Calculated properties

At the DFT (PBEsol) level, TeO2Br2 in P4/mmm, No. 123 shows an E_f of -0.52 eV/atom.
According to DFT (r2SCAN), La2NiCu in Fm-3m has an E_f of -0.15 eV/atom.
According to DFT (PBEsol), Hf4Ag3Au5 in I4mm has an E_f of -0.32 eV/atom.
At the MACE-MPA-0 (machine-learned potential) level, Zr6RuO in P-1, No. 2 shows an E_f of -0.81 eV/atom.